Calculated properties

C-doped Σ3 (110) twist grain boundary of bcc W, interstitial impurity, 2.35 impurity atoms per nm²; DFT-r2SCAN; shortest C-W distance 2.04 Å; Bader charge of the C solute -1.73 e; expansion normal to the boundary, relative to the clean one 0.10 Å